Calculated properties

K2PdS2 in Immm, Cu substituting for Pd, 1 in 7 by r²SCAN+rVV10 -> net spin moment of the cell 1 μB, largest spin moment on one atom 0.385 μB
ZrCoSi in Pnma, no. 62, Al_Si, substitution level 1/8 by DFT (r2SCAN) -> lattice constant a 6.476 Å, lattice constant b 3.876 Å, lattice constant c 7.063 Å, mean distance from the doped site to its 9 nearest neighbours 2.640 Å, change in volume per atom 0.988 %
GaIn4BP6 in Cm, no. 8 by PET-MAD-S 1.6+D3(BJ) (machine-learned potential) -> volume 22 Å³ per atom
Y3Ge2 in P4/mbm, no. 127, (1 0 0) surface, 11.3 Å slab by GAM -> theoretical band gap 0.0 eV
Ca5ZnO6 in C2/m, no. 12, Bi_Zn, substitution level 1/4 by SOGGA (remark: doubtful: it includes the strain energy of another functional's geometry) -> substitution energy 2.4 eV
Ga5Al2As4Sb3 in P1, neutral As vacancy (site 2 of 4), 42-atom cell, from the pure elements by r²SCAN+D3(BJ) (remark: doubtful: it includes the strain energy of another functional's geometry) -> defect formation energy 3.6 eV
Y3C2, (11-20) film, about 7 Å thick by rev-vdW-DF2 -> density of states within about 0.2 eV of the Fermi level 0.412 states/eV per atom
Pb4GeTe5 in I4, no. 79, (1 1 0) surface, 14.2 Å slab by PET-MAD-S 1.6 (machine-learned potential) -> surface energy 0.3 J/m²